Calculations on Cs₃SbF₆ in R3 with r2SCAN yield an electron effective mass of 1.30 m_e.